Calculations on an In atom (neighbours O at 2.08, 2.09, 2.12 and 2.23 Å; H at 1.84 Å; nearest metal Zn at 2.92 Å; 1.84 Å from the defect) at interstitial H (charge -1; as H on metal; nearest metals In at 1.8 Å, In at 1.9 Å, Zn at 2.8 Å, Zn at 3.0 Å and Zn at 3.3 Å) in low-density amorphous structure of InGaZnO4 at 5.24 grams per cubic centimetre with r2SCAN ΔSCF (remark: not checked against measurements; a learned potential made the glass; usually not the lowest form at this charge; includes a lasting rearrangement of the glass; without the cell's charged background, about 0.2 eV higher per unit of positive charge) yield an In 3d core-level binding energy shift relative to the In average in the defect-free film of -0.56 eV.